First-principles data

Formula; Space group; Method; Formation energy [eV per atom]
NaGeBr3; R-3; vdW-DF-cx; -0.96
U5Ru6Ge6; Im-3m; DFT-PBE; -0.31